r2SCAN run on WC in P-6m2, Si on W's site (remark: not checked against measurements) finished: solution energy (against bulk Si and bulk W) = 4.47 eV
PBE0-D3(BJ)/SMD//B3LYP-D4 run on aqueous cleavage of the Al-N bond of [Al(OH)3-NH2]⁻ (a cluster model of AlN in an alkali) by HF with H3O⁺, reactants plus 3 explicit H2O, preformed etchant complex conc. 1 M, incoming group attaches to the metal first (remark: this method missed its lab check; the metal has fewer neighbors than in many solids, so may react far more easily than its film; the metal may hold too few waters; ωB97M-V's barriers on metals are below measured ones) finished: Gibbs energy barrier at 25 °C (largest rise from the reactants or any minimum reached first) = 24.9 kJ/mol, log10 of the Eyring rate per bond in s⁻¹ (25 °C, 1 mol/L of preassociated etchant) = 8.4
PBEsol on r2SCAN geometries run on AlN in P63mc, hexagonal, Zr substituting for Al at the I1 intrinsic stacking fault on (0001), charge state +1 (remark: not checked against measurements) finished: segregation energy (on the site nearest the fault plane, negative if bound, from the side of the polar fault on which the guest's energy is lower) = 0.023 eV, segregation energy (on the lowest site near the fault, negative if bound, from the side of the polar fault on which the guest's energy is lower) = 0.017 eV
r2SCAN run on interstitial H in amorphous Ga-Zn oxide (Ga:Zn = 1:5), charge -1, as a hydroxyl whose O is bonded to Zn at 1.97 Å, Zn at 2.07 Å, Zn at 2.35 Å, with the next O 1.88 Å from H (remark: a learned potential made the glass; this method's wavenumbers just missed their lab check) finished: harmonic O-H stretch wavenumber = 3339 cm-1, O-H bond length = 0.985 Å, Bader charge of H = 0.61 e
r2SCAN run on corundum-type Ga2O3, Y_Ga center finished: distance from the Y atom to its nearest neighbour, O (charge +1) = 2.11 Å, displacement of the Y atom from the lattice site (charge +1) = 0.27 Å, distance from the Y atom to its nearest neighbour, O (charge 0) = 2.12 Å, displacement of the Y atom from the lattice site (charge 0) = 0.20 Å
ωB97X-D3(BJ) run on gas-phase oxidative addition Mo(CH2CHCH2)Cp(CO) + Si2H6 → Mo(CH2CHCH2)(SiH3)2Cp(CO) finished: transition-state entropy at 298 K and 1 bar (relative to the separated reactants, singlet path, step 1 of 2) = -183.3 J/(mol K), zero-point contribution to the transition-state enthalpy (relative to the separated reactants, singlet path, step 1 of 2) = 8.6 kJ/mol
rev-vdW-DF2 on r2SCAN+rVV10 geometries run on amorphous SiBCN with 8 at.% H (Si28B24N54C8H10 model), one Kr atom, at the minimum-energy site of one simulation cell, centre 2.99 Å from the closest atom of the guest-free glass, closest contact Kr···H = 2.99 Å (remark: not checked against measurements; the glass is a bond-switching model) finished: solution energy (from the free gas, negative if bound) = -0.28 eV
r2SCAN run on interstitial O2 molecule in amorphous In-Ga-Zn oxide (In:Ga:Zn = 5:1:6), charge -1, as a superoxide ion, with O bonded to Ga at 2.10 Å, In at 2.46 Å, and O bonded to Zn at 2.10 Å, Zn at 2.30 Å (remark: a learned potential made the glass) finished: O-O bond length = 1.325 Å, highest harmonic wavenumber of the defect's atoms, with the host held = 1153 cm-1, mean Bader charge of that O = -0.41 e